First-principles data

DFT-HSE06 gives Ag$_2$Pd$_3$Zn in #123 a volume per atom of 15.6 Å³/atom. r2SCAN+D3(BJ) predicts that Ca$_2$SrSn$_2$O$_7$ in #139 (remark: without LO-TO splitting) has a highest optical phonon frequency at Γ of 749 cm-1. DFT-PBEsol gives PbMg$_2$ZnSe$_4$ in #6 a bulk modulus B of 36 GPa. PET-OMat-S (machine-learned potential) predicts that VFe$_4$ in #139 has an elastic stiffness constant C$_{44}$ of 86.73 GPa, an isotropic Poisson ratio (VRH) of 0.289, a polycrystalline longitudinal sound velocity of 5.828 km s⁻¹, a polycrystalline shear wave velocity of 3.175 km s⁻¹ and a Debye temperature derived from elastic moduli of 463.7 K. DFT-PBEsol gives Ca$_2$BrF$_3$ in #224 a CBM effective mass of 0.52 m0. WC predicts that SrLaO$_4$ in #8 has a computed E$_g$ of 0.00 eV. DFT-PBEsol gives B5N4Sb in I-4 (remark: without LO-TO splitting) a highest optical phonon frequency at Γ of 969 cm-1. r2SCAN+D3(BJ)-ATM gives Sc$_2$InN in #166 a density of states within about 0.2 eV of the Fermi energy of 0.491 states/eV per atom, an average Fermi velocity of 4.773 10⁵ m/s, a free-carrier plasma energy averaged over all directions of 4.455 eV, an ab-plane unscreened plasma frequency of 5.060 eV, a ħω_p,c of 2.885 eV and a mean ρ$_0$ × λ over crystal directions of 13.17 10⁻¹⁶ Ω m².